[r2SCAN+rVV10] Si(100)-(2×1), with one H on each dimer atom, band of the symmetric C-H stretch of CH3 bonded to O (2 modes per cell) at the reacting site after the step Si-H* + Si(nPr)(OMe)3 → Si-Si(nPr)(OMe)2* + MeOH, 1.2 nm² cell (remark: the product may have lower forms): mean length of the bonds involved in the stretch = 1.097 angstrom, Cartesian interatomic force constant along the bond = 28.6 eV/Å²
[r2SCAN+rVV10] α-cristobalite SiO2(101) at a coverage of 4.9 NH2 nm⁻², band of the antisymmetric N-H stretch of NH2 bonded to Hf and Si (one mode per cell) at the reacting site after the step N-H* + HfCl4 → N-HfCl3* + HCl, A_cell = 1.6 nm² (remark: one of several forms of this termination; the product may have lower forms): mean length of the bonds involved in the stretch = 1.020 angstrom, Cartesian interatomic force constant along the bond = 39.3 eV/Å²